DFT results

* Lu3Si2N3O4 (space group I-4m2): r²SCAN mean electron mass 0.44 m_e
* PbGe3O8 (space group Cmmm): r²SCAN mean electron mass 0.18 m_e
* BClBrI (space group P21/m): SCAN+rVV10 mean electron mass 1.97 m_e
* ZnAl2TiO6 (space group R3): LDA+U (remark: doubtful) mean electron mass 3.10 m_e
* AuAlSiSe4 (space group I-4): PBEsol mean electron mass 0.16 m_e
* Ag2PbSe2O8 (space group R-3m): PBEsol mean electron mass 0.48 m_e
* ordered Mg0.25Cd0.25Hg0.5Te (space group Cm): MGGAC mean electron mass 0.11 m_e
* ordered Cs0.25Rb0.75Sr0.5Ca0.5As (space group Fmm2): PBEsol mean electron mass 0.22 m_e
* Mg2ScAl3O8 (space group Cm): r²SCAN mean electron mass 1.32 m_e
* Al4SiGe3P4 (space group Cm): AK13 (remark: doubtful) mean electron mass 0.37 m_e
* SrPbCdO2Br2 (space group Cm): r²SCAN+rVV10 mean electron mass 0.74 m_e
* KGeH3 (space group P21/m): r²SCAN+D3(BJ)-ATM mean electron mass 0.63 m_e
* Mg3Zn2S4Te (space group P1): LDA mean electron mass 0.18 m_e
* Cs2Li2OIBr (space group I4mm): r²SCAN mean electron mass 0.62 m_e
* B7NP6 (space group I-4m2): mTASK mean electron mass 0.31 m_e
* CsKO2 (space group C2/c): r²SCAN mean electron mass 1.01 m_e
* ordered In0.4Al0.4Ga0.2P0.8As0.2 (space group Imm2): r²SCAN (remark: doubtful) mean electron mass 0.38 m_e
* CsIrS2 (space group R-3m): PBEsol mean electron mass 0.36 m_e
* ordered NaSn0.5Ge0.5Cl3 (space group R3): vdW-DF mean electron mass 0.95 m_e
* PInO3 (space group Cmc21): PBEsol mean electron mass 0.47 m_e
* Cd2Hg3Zn3S8 (space group P3m1): r²SCAN+rVV10 mean electron mass 0.12 m_e
* Zn2AlPN4 (space group I-4): AM05 mean electron mass 0.49 m_e
* RbAgSb2S4 (space group C2): SG4 mean electron mass 0.42 m_e
* ordered GaTe0.5S0.5 (space group R3m): LDA mean electron mass 0.22 m_e
* Ba2CuO2F (space group R-3m): PBEsol (remark: doubtful) mean electron mass 1.28 m_e
* Rb2SnBrI3 (space group Immm): HLE16 mean electron mass 0.21 m_e
* SnPb4Se2Te3 (space group R3m): PBEsol (remark: doubtful: the gap is so narrow that the bands may be inverted) mean electron mass 0.11 m_e
* PbSn2ZnSeS3 (space group Cm): r²SCAN mean electron mass 0.30 m_e
* Rb2K2Sr3CaP4 (space group Fmm2): r²SCAN+D3(BJ) mean electron mass 0.30 m_e
* MgZn4S3Te2 (space group I-4m2): PBEsol mean electron mass 0.15 m_e
* Na3AuSe2 (space group R-3c): r²SCAN mean electron mass 0.35 m_e
* CaZn4Se4Te (space group Imm2): rVV10 mean electron mass 0.10 m_e